First-principles data

Formula & Symmetry & Theory & Formation enthalpy [eV atom⁻¹] & measured \\
\hline
AlLaSr2Ge2O9 & C2/c & r2SCAN & -2.85 & - \\
AgYGeTe3 & R3m & r2SCAN & -0.70 & - \\
LiRh2As & Fm-3m & r2SCAN & -0.57 & - \\
Cs3NiO3 & P21/c & r2SCAN+U & -1.26 & - \\
thallium(III) chloride & Fddd & r2SCAN & -0.88 & TlCl3 (monoclinic, C2/m): formation enthalpy -315.1 kJ/mol (298 K) \\
Rh2H3 & R-3c & r2SCAN & 0.07 & - \\
HgGe2Si20P6H6 & R-3 & r2SCAN & -0.02 & - \\
Na9Li3Fe6P8O32 & R3 & r2SCAN+U & -2.33 & - \\
LiNa3K4Si8 & P21/c & r2SCAN & -0.11 & - \\
LiBe2GaTe4 & I-42m & r2SCAN & -0.57 & - \\
Al5MgSc2 & P4/mmm & r2SCAN+rVV10 & -0.42 & - \\
TaSnBa2O6 & Fm-3m & r2SCAN & -2.78 & - \\
AgAuI2 & C2/c & HSEsol & -0.18 & - \\
InZn4LiN4 & C2 & HSE06 & 0.07 & - \\
magnesium sulfide & P42/mnm & r2SCAN & -1.63 & MgS (Fm-3m): formation enthalpy -1.8 eV/atom (298 K) \\
orthorhombic calcium silicon nitride & - & r2SCAN & -1.43 & - \\
Pa2ThTe2 & I4/mmm & r2SCAN+rVV10 & -0.63 & - \\
LiCl & P63mc & r2SCAN & -2.07 & LiCl (cubic, Fm-3m): formation enthalpy -408.4 kJ/mol, or -2.116 eV/atom (298 K) \\
ZnAl2SiN4 & P-42m & r2SCAN & -1.24 & - \\
CoV3Ti4 & Im-3m & r2SCAN & -0.10 & - \\
Nb3C2H & Immm & r2SCAN & -0.61 & - \\
sodium sulfide & P63/mmc & HSE06+D3 & -1.07 & Na2S (Fm-3m): formation enthalpy -89.8 kcal/mol, or -1.3 eV/atom (291 K) \\
HfGeTe4 & Cm & rev-vdW-DF2 & -0.43 & - \\
ZrHf3N4 & P63/mmc & r2SCAN & -1.91 & - \\
Be7Ti3Si2 & C2/m & r2SCAN & -0.37 & - \\
Lu5CN4 & I4/m & r2SCAN & -1.68 & - \\
Al2LiPS2 & I-4m2 & r2SCAN & -1.21 & - \\
W2Ta3B12 & Immm & r2SCAN & -0.50 & - \\
TaCs3Sb8 & C2 & r2SCAN & -0.34 & - \\
lithium cyanate & R3m & r2SCAN & -1.07 & - \\
NaCl-type mercury selenide & - & r2SCAN & -0.11 & HgSe (cubic, F-43m): formation enthalpy -59 kJ/mol \\
BeHg2Te3 & Cmc21 & HSE06+D3 & -0.27 & - \\